Calculated properties

Q: What does HSE06 give for neutral antisite Ti on the W sublattice in WTiC$_{2}$ (tungsten titanium carbide) (No. 25) (supercell of 32 atoms)?
A: The density of states within about 0.4 eV of the Fermi level is 0.468 states/eV per atom.

Task: estimate the LDA result for the (001) facet of orthorhombic YNiO$_{3}$ (5.1 Å slab).
Answer: net magnetic moment 0.2 μB per atom

Q: What does r2SCAN give for SrLaGaO$_{4}$ (strontium lanthanum gallium oxide) (No. 107)?
A: The volume is 13 Å³ per atom.

Q: What does PBEsol give for a (100) film of PdAuSn6Sb2 (about 12 Å thick (on the ordered crystal's own axes), with In for the outermost Sn) (remark: doubtful: the cells may differ in a second way, such as a distortion that only some of them made, so their differences needn't come from the stated change)?
A: The work function is 4.1 eV.

Q: What does r2SCAN+SOC give for neutral antisite Ta on the Mo sublattice (site 2 of 5) in intermetallic TaWMo$_{14}$ (No. 123) (supercell of 32 atoms)?
A: The density of states within about 0.4 eV of the Fermi level is 0.503 states/eV per atom.

Task: estimate the PBEsol result for Pt substituting for Cu in Ca3Cu2 (P4/mbm) (1 in 12).
Answer: density of states within about 0.4 eV of the Fermi level 0.652 states/eV per atom

Task: estimate the PBEsol result for P substituting for Te in La3Te2S (P-3m1) (1 in 8).
Answer: substitution energy -0.2 eV

Task: estimate the TM result for a neutral Se vacancy (site 3 of 3) in TaWSe3Te (P-6m2) (36-atom cell, from the pure elements) (remark: doubtful: it includes the strain energy of another functional's geometry).
Answer: formation energy 3.9 eV